First-principles data

* W<sub>2</sub>V<sub>2</sub>S<sub>7</sub>Se (Pm): LDA density of states within about 0.4 eV of the Fermi level 0.454 states/eV per atom
* SnCuO<sub>2</sub>, 2D sheet: GGA-PBEsol (remark: doubtful) density of states within about 0.4 eV of the Fermi level 0.315 states/eV per atom